First-principles data

- monoclinic GaTe, (201̄) surface: r2SCAN+rVV10 ionization potential (IP) 5.17 eV; vs observed: GaTe (C2/m): ionisation energy = 4.95 eV
- BaB2C8 [P21/c]: HSE average volume per atom 13.4 A^3/atom
- trigonal Al1 C3 N1 Si3 [P3m1], temperature: 300: Boltzmann equation in the hybrid HSE06 average lattice thermal conductivity at 300 K from the Boltzmann transport equation (HSE06) 324.86 W m-1 K-1, κL along the lowest-κ direction at 300 K (HSE06, BTE) 232.69 W m-1 K-1, κL anisotropy (max/min) at 300 K from the HSE06 phonon BTE 1.59, HSE06-BTE average phonon linewidth normalized by frequency at 300 K 0.15 %, relative coherence contribution to the lattice thermal conductivity at 300 K (BTE, HSE06) 0.04 %
- orthorhombic As1 Ir1 S1 [Pbca], (001) surface: r2SCAN+rVV10 E_surf 1.28 J m-2
- tetragonal Be2 Se1 Te1 [P4̄m2], (112) surface: r²SCAN E_surf 0.44 J m-2
- orthorhombic Cs1 Ge1 Lu1 O4 [Pna2₁]: r2SCANh, of the electrons alone, at long wavelengths real part of the refractive index 1.626, birefringence 0.012
- MnFe6Co2 [C2/m], (201) surface: r²SCAN E_surf 2.55 J m-2
- trigonal I6 In1 Nb3 Te2 [P3m1]: r2SCAN+rVV10 heat of formation -0.49 eV per atom
- monoclinic Co1 Hf2 Mg1 Ni2 Sb3 [Cm]: r2SCAN with the gap of HSE06, with independent particles imaginary refractive index k of the film at 365 nm 2.29, optical constant n of the film at a wavelength of 365 nm 3.80
- orthorhombic As5 Br4 Ga5 H5 I1 [Pmn2₁]: HSE theoretical band-gap energy 2.82 eV
- Mg4CdS5 [I-4m2], (100) surface: r²SCAN ionization potential (IP) 6.32 eV
- orthorhombic B4 Fe1 Mn2 [Immm], (101) surface: r²SCAN E_surf 2.17 J m-2
- rhombohedral Hf1 O3 Sn1 [R3m]: HSE (remark: without LO-TO splitting) highest-frequency Γ mode without LO–TO splitting 596 1/cm
- V2CrFe [Fm-3m], (110) surface, no spin: GGA-PBEsol vacuum work function 4.83 eV
- TiAu3 [I4/mmm]: GGA-PBEsol average volume per atom 16.6 A^3/atom
- GaTeI [Pmn21], carriers: electrons, per-atom: 0.05: r²SCAN r2SCAN superconducting transition temperature at a doping of 0.05 electrons per atom 13.7 K, superconducting Tc from an anisotropic r2SCAN calculation with 0.05 extra electrons/atom 13.5 K, λ (r2SCAN, electron doping of 0.05 e/atom) 3.06, ω_log (r2SCAN, electron doping of 0.05 e/atom) 4.6 meV